AlIn3N4 (P-43m)
functional: SevenNet-l3i5 (machine-learned potential)
mean atomic volume: 14.5 A^3/atom